Calculated properties

With PBE+D3(BJ), we obtain for AlGa₃C₂O₂ (space group Pm) a density of states within about 0.4 eV of the Fermi level of 0.115 states/eV per atom and an energy of mixing from Ga2CO and Al2CO in the R3m structure of -31.84 meV/atom.
With rev-vdW-DF2, we obtain for substitutional iron on the molybdenum site (next to 6 Se) in NbMoSSe₃ (space group P3m1) (substituted fraction x = 1/6) a density of states within about 0.4 eV of the Fermi level of 0.516 states/eV per atom, a spin polarisation near the Fermi level of 8.94 %, a net spin moment of the cell of 1.109 μB and a largest spin moment on one atom of 1.033 μB.
Calculations on IrPtGeSi (space group Pm) with PBE yield a density of states within about 0.4 eV of the Fermi level of 0.194 states/eV per atom.
With PBEsol, we obtain for Al (space group Fm-3m) a density of states within about 0.4 eV of the Fermi level of 0.408 states/eV per atom, a shear modulus (Hill average) of 29.74 GPa, a Young's modulus (Hill average) of 79.54 GPa, an elastic constant C11 of 112.9 GPa, an elastic constant C12 of 65.89 GPa and an elastic constant C44 of 34.82 GPa. When Al (Fm-3m) is measured, the shear modulus is 26 GPa (typical value), the Young's modulus is 72 GPa (pure, soft), the C11 is 106.75 GPa (single crystal, 298 K), the C12 is 60.7 GPa (fcc, single crystal) and the C44 is 29 GPa (fcc, single crystal).